DFT results

## orthorhombic ZnSiN2 in Pna21, +5.4% shear strain between [100] and [010]
mBJ results
absorption edge at α = 10 μm⁻¹: 5.881 eV
R at 589 nm: 12.08 %
index of refraction n for 589 nm light: 2.066
k (589 nm): 0.000
index of refraction n for 193 nm light: 2.757
k (193 nm): 0.335
lab value: ZnSiN2 (Pna21): refractive index = 2.179 (film, at 676.4 nm, in the basal plane, TE min guided mode, assumed to be n_x)

## ordered MgSn0.5Si0.5As2 in I-4, tetragonal
HSE06 results
absorption edge at α = 10 μm⁻¹: 2.647 eV
R at 589 nm: 30.14 %
index of refraction n for 589 nm light: 3.431
k (589 nm): 0.102
index of refraction n for 193 nm light: 1.794
k (193 nm): 2.394

## 2H-WTe2 in P63/mmc, at 2 GPa
HSE06 results
absorption edge at α = 10 μm⁻¹: 1.814 eV
R at 589 nm: 42.78 %
index of refraction n for 589 nm light: 4.523
k (589 nm): 1.057
index of refraction n for 193 nm light: 1.628
k (193 nm): 2.603

## K2PbSnGeS4 in Cm, monoclinic
PBEsol results
absorption edge at α = 10 μm⁻¹: 1.496 eV
R at 589 nm: 30.69 %
index of refraction n for 589 nm light: 3.339
k (589 nm): 0.666
index of refraction n for 193 nm light: 1.297
k (193 nm): 1.855

## orthorhombic perovskite bismuth indate in Pna2_1, orthorhombic, biaxially strained by +1.5% in the (100) plane
PBEsol results
absorption edge at α = 10 μm⁻¹: 3.032 eV
R at 589 nm: 21.85 %
index of refraction n for 589 nm light: 2.756
k (589 nm): 0.000
index of refraction n for 193 nm light: 1.926
k (193 nm): 1.578

## Cd2BiSbO6 in R-3, rhombohedral, with the lattice vectors of Zn2BiSbO6
r2SCAN results
absorption edge at α = 10 μm⁻¹: 3.498 eV
R at 589 nm: 15.06 %
index of refraction n for 589 nm light: 2.268
k (589 nm): 0.000
index of refraction n for 193 nm light: 2.052
k (193 nm): 0.893

## Cu4ZnCdO8 in F-43m
r2SCAN results
absorption edge at α = 10 μm⁻¹: 1.384 eV
R at 589 nm: 37.04 %
index of refraction n for 589 nm light: 3.150
k (589 nm): 1.670
index of refraction n for 193 nm light: 1.308
k (193 nm): 0.532

## MgPb3S2SeTe in I4mm, tetragonal, ε = +1.6% along [110], all other strain components zero
PBEsol results
absorption edge at α = 10 μm⁻¹: 1.429 eV
R at 589 nm: 49.51 %
index of refraction n for 589 nm light: 4.840
k (589 nm): 2.059
index of refraction n for 193 nm light: 1.219
k (193 nm): 1.929

## SrHfSb2O8 in P-3m1, trigonal
HSE06 results
absorption edge at α = 10 μm⁻¹: 5.020 eV
R at 589 nm: 9.196 %
index of refraction n for 589 nm light: 1.871
k (589 nm): 0.000
index of refraction n for 193 nm light: 2.013
k (193 nm): 0.711

## Mg4PbSiO8 in P3m1, trigonal
HSE06 results
absorption edge at α = 10 μm⁻¹: 4.325 eV
R at 589 nm: 7.900 %
index of refraction n for 589 nm light: 1.782
k (589 nm): 0.000
index of refraction n for 193 nm light: 1.627
k (193 nm): 0.167

## cesium hexafluoroiodate(V) in R-3m, rhombohedral
SCAN0 results
absorption edge at α = 10 μm⁻¹: 6.199 eV
R at 589 nm: 4.936 %
index of refraction n for 589 nm light: 1.571
k (589 nm): 0.000
index of refraction n for 193 nm light: 2.560
k (193 nm): 0.912

## MgB2GeO6 in R-3, rhombohedral, at a pressure of 8 GPa
TM results
absorption edge at α = 10 μm⁻¹: 6.191 eV
R at 589 nm: 8.977 %
index of refraction n for 589 nm light: 1.856
k (589 nm): 0.000
index of refraction n for 193 nm light: 2.245
k (193 nm): 0.186